Formula  Symmetry  Case  Method  Work function [eV]
AgMo6Te6  C2/m  (001) slab, Ag-terminated, with Te beneath  r2SCAN+rVV10  3.9
ThSiSe  I4/mmm  (001) slab, Se-terminated, with Th beneath  DFT-r2SCAN  4.6
CaNi2Si2  I4/mmm  (101) slab, Ni-terminated, with Si beneath  DFT-r2SCAN  5.0
FeCoAl  P3m1  (0001) slab, Co-terminated, with Al beneath  DFT-r2SCAN  4.6
Ta5B2P  I4/mcm  (110) slab, Ta2P2-terminated, with 2 Ta beneath  DFT-r2SCAN  3.5
La2Pt3Ge  Pmm2  (111) slab, PtGe-terminated, with 2 La beneath  DFT-r2SCAN  3.4
LaPt2In7  I4/mmm  (001) slab, terminated by 2 In, with Pt beneath  DFT-r2SCAN  3.8
La3Si2  P4/mbm  (001) slab, LaSi2-terminated, with 2 La beneath  DFT-r2SCAN  2.8
InGaAlSb3  Imm2  (001) slab, Sb-terminated, with Ga, Sb and Al beneath  r2SCAN+rVV10  5.2
Nb7Ru6B8  P6/m  (11-20) slab, Nb-terminated, with NbB beneath  DFT-r2SCAN  4.5
Mn3Nb(PO4)6  R3  (0001) surface, ending in Mn over 3 O, 3 O, 3 P, 3 O and MnO3  DFT-r2SCAN  7.5
La2Y3Pd2  C2/m  (100) slab, terminated by a half layer of Y, with Y and LaPd beneath  DFT-r2SCAN  3.1
SrMgAu2Ga2  P-3m1  (10-10) slab, SrMg-terminated, with AuGa beneath  DFT-r2SCAN  2.7
LuZrSb  I4/mmm  (110) slab, Zr-terminated, with LuSb beneath  DFT-r2SCAN  3.4
Ba3Mn2IrO9  R-3m  (10-14) slab, terminated by a half layer of O, with Mn2O2 beneath  DFT-r2SCAN  5.3
Eu2CdAs2  Cmc2_1  (001) slab, terminated by a half layer of Eu, with Cd beneath  r2SCAN+rVV10  2.4
ScNi  Pm-3m  (111) surface, ending in Ni over Sc  DFT-r2SCAN  3.8
ScMn6Sn6  P6/mmm  (0001) surface, ending in 2 Sn over Sn  DFT-r2SCAN  4.6
Cr3Al  Pm-3n  (110) slab, terminated by a half layer of Al, with 2 Cr beneath  DFT-r2SCAN  4.3
BaBiO3  Pm-3m  (210) surface, ending in BaO over BiO2  DFT-r2SCAN  3.3
ThAu2Si2  I4/mmm  (101) surface, ending in half a plane of Th over Au  DFT-r2SCAN  3.5
TaFeB  P-62m  (11-21) slab, terminated by 2 B, with 2 Ta beneath  DFT-r2SCAN  4.6
T-Mg3Mn2Al18  -  (110) slab, terminated by a half layer of MgMn, with 2 Al beneath  DFT-r2SCAN  4.1
TaZn2  P6_3/mmc  (0001) slab, Ta-terminated, with Zn beneath  DFT-r2SCAN  4.0